hydroxylated anatase TiO<sub>2</sub>(001) slab with 4.7 terminally bound OH per nm² of surface, surface Ti atom (bonded to 4 O, and to 2 O of the adsorbate; 1.4 Å below the adsorbate-free surface's top heavy atom) beside the adsorbed product of the step OH* + H2O2 → OOH* + H2O, coverage 0.78 per nm² by r²SCAN ΔSCF on r²SCAN+rVV10 geometries (remark: the real surface's full reconstruction is left out; its calibration, in a metal, may not carry over; the product may have lower forms; less sure for a transition metal in a compound) => core-level Ti 2p3/2 binding energy (from the vacuum level of the adsorbate-free surface, calibrated to one measured line) 463.16 eV
clean Ti(0001), surface Ti atom (bonded to H and 9 Ti, and to 2 O and C of the adsorbate; 0.5 Å above the adsorbate-free surface's top heavy atom) beside reacted acetylacetone (enol) (split into C5H7O (on Ti), O (on Ti) and H (on Ti)), coverage 0.84 per nm² by RPBE ΔSCF on r²SCAN+rVV10 geometries (remark: its lab check passed, but had no case like this; other products may be lower) => core-level Ti 2p3/2 binding energy (from the Fermi level, calibrated to one measured line) 454.25 eV, core-level Ti 2p3/2 binding-energy shift (relative to the substrate's own line) 0.51 eV
bare α-Al2O3(0001), Ti atom (bonded to 4 I, and to 3 O of the surface) of intact adsorbed TiI4, coverage 0.73 per nm² by HSE06 ΔSCF on r²SCAN+rVV10 geometries (remark: its lab check passed, but had no case like this; partly dissociated, with a bond stretched by over 18%; its calibration, in a metal, may not carry over; at best metastable, as a reacted form is lower; less sure, as electrons probably drifted into a level that the hole pulls down; less sure for a transition metal in a compound) => core-level Ti 2p3/2 binding energy (from the vacuum level of the adsorbate-free surface, calibrated to one measured line) 462.61 eV
bare TiN(100) surface, surface Ti atom (bonded to 5 N, and to Cl of the adsorbate; level with the adsorbate-free surface's top heavy atom; one of 3 alike) beside reacted GaCl3 (split into ClGa (on Ti) and 2 × Cl (on Ti)), coverage 0.86 per nm² by r²SCAN ΔSCF on r²SCAN+rVV10 geometries (remark: its lab check passed, but had no case like this; its calibration, in a metal, may not carry over; other products may be lower) => core-level Ti 2p3/2 binding energy (from the Fermi level, calibrated to one measured line) 455.13 eV
orthorhombic Hf<sub>0.5</sub>Zr<sub>0.5</sub>O<sub>2</sub> sandwiched between two TiN(111) electrodes, Ti atom (bonded to 3 N at 2.09 to 2.13 Å and 2 O at 2.11 to 2.27 Å; bonded to the added O; in the electrode's outer plane that the polarization points towards) at interstitial O (1.4 Å outside the electrode's outer plane that the polarization points towards) in a stack by PBEsol ΔSCF on r²SCAN geometries (remark: atoms' shifts narrowly missed their lab check; one small model of the interface; the stack's own moments are left out) => core-level Ti 2p3/2 binding energy (from the Fermi level, calibrated to one measured line) 455.18 eV, core-level Ti 2p binding-energy shift (relative to the mean line inside the electrode without the defect) -0.38 eV, initial-state part of the Ti 2p shift (relative to the mean line inside the electrode without the defect) -0.38 eV, final-state (screening) part of the Ti 2p shift (relative to the mean line inside the electrode without the defect) 0.00 eV
TiN(001)/a-ZrO<sub>2</sub>/TiN(001) MIM structure with 5.2 added oxygen atoms per nm², Ti atom (bonded to 5 N at 2.06 to 2.15 Å and 1 O at 2.15 Å; bonded to the added O; 2.2 Å into the electrode from the electrode's outer plane) at interstitial O (2.3 Å into the electrode from the electrode's outer plane) in a stack by r²SCAN ΔSCF (remark: atoms' shifts narrowly missed their lab check; one small model of the interface; includes a wider rearrangement of the stack; atoms move off their sites) => core-level Ti 2p3/2 binding energy (from the Fermi level, calibrated to one measured line) 455.35 eV, core-level Ti 2p binding-energy shift (relative to the mean line inside the electrode without the defect) 0.27 eV
bare GaAs(110) surface, Ti atom (bonded to 4 Cl, and to As of the surface) of intact adsorbed TiCl4, coverage 0.74 per nm² by PBEsol ΔSCF on r²SCAN+rVV10 geometries (remark: its lab check passed, but had no case like this; its calibration, in a metal, may not carry over; less sure, as electrons probably drifted into a level that the hole pulls down; less sure for a transition metal in a compound) => core-level Ti 2p3/2 binding energy (from the vacuum level of the adsorbate-free surface, calibrated to one measured line) 460.81 eV
amorphous HfO2 between TiN(001) electrodes, Ti atom (bonded to 1 H at 1.76 Å and 5 N at 2.03 to 2.15 Å; bonded to the added H; in the electrode's outer plane) at interstitial H (1.6 Å into the amorphous HfO2 from the electrode's outer plane) in a stack by r²SCAN ΔSCF (remark: atoms' shifts narrowly missed their lab check; one small model of the interface; the stack has a lower, rebuilt form; includes a wider rearrangement of the stack; atoms move off their sites) => core-level Ti 2p3/2 binding energy (from the Fermi level, calibrated to one measured line) 454.90 eV, core-level Ti 2p binding-energy shift (relative to the mean line inside the electrode without the defect) -0.28 eV
clean C54 TiSi<sub>2</sub>(001) surface, surface Ti atom (bonded to 8 Si, and to S of the adsorbate; 0.1 Å below the adsorbate-free surface's top heavy atom) beside reacted SF4 (split into S (on Si and Ti), 3 × F (on Ti) and F (on Si and Ti)), coverage 0.64 per nm² by r²SCAN ΔSCF on r²SCAN+rVV10 geometries (remark: its lab check passed, but had no case like this; the thin slab distorts; the surface is metastable, as it has a lower form; its calibration, in a metal, may not carry over; other products may be lower) => core-level Ti 2p3/2 binding energy (from the Fermi level, calibrated to one measured line) 453.79 eV
hydroxylated bixbyite In2O3(111), with 3.4 bridging OH per nm², Ti atom (in C6H18N3Ti; bonded to 3 N, and to O of the surface) of the adsorbed product of the step O-H* + Ti(NMe2)4 → O-Ti(NMe2)3* + HNMe2, coverage 0.56 per nm² by r²SCAN ΔSCF on r²SCAN+rVV10 geometries (remark: its lab check passed, but had no case like this; its calibration, in a metal, may not carry over; the product may have lower forms; less sure for a transition metal in a compound) => core-level Ti 2p3/2 binding energy (from the vacuum level of the adsorbate-free surface, calibrated to one measured line) 460.46 eV
TiN(001)/a-HfO<sub>2</sub>/a-SiO<sub>2</sub>/TiN(001) with 1.7 nm⁻² of excess O, Ti atom (bonded to 5 N at 1.99 to 2.17 Å and 1 Cl at 2.69 Å; bonded to the added Cl; in the electrode's outer plane against the amorphous HfO2) at Cl on O's site (2.4 Å into the amorphous HfO2 from the electrode's outer plane) in a stack by LAK ΔSCF on r²SCAN geometries (remark: atoms' shifts narrowly missed their lab check; one small model of the interface; the stack has a lower, rebuilt form; includes a wider rearrangement of the stack) => core-level Ti 2p3/2 binding energy (from the Fermi level, calibrated to one measured line) 455.02 eV, core-level Ti 2p binding-energy shift (relative to the mean line inside the electrode without the defect) 0.02 eV